compound; space group; theory; perceptual lightness L*; a*; yellowness (b*); C*
SrLaPt8B2; P6/mmm; r2SCAN meta-GGA; 78; 3; 4; 5
monoclinic AsTe2; C2/m; r²SCAN+rVV10; 83; 0.00; -3; 3